Al₃NAs₂ in I-4m2 by hybrid DFT (HSE06) → calculated band gap 0.98 eV
PbSi₃ in Fmm2 by DFT (PBEsol) → DOS within ~0.2 eV of EF 0.073 states/eV per atom, G_VRH 29.04 GPa, polycrystalline Young's modulus (Hill) 75.19 GPa, polycrystalline Poisson's ratio ν (Hill average) 0.295, polycrystalline longitudinal elastic wave velocity vl 4.590 km s⁻¹, S-wave velocity of the polycrystalline material 2.477 km s⁻¹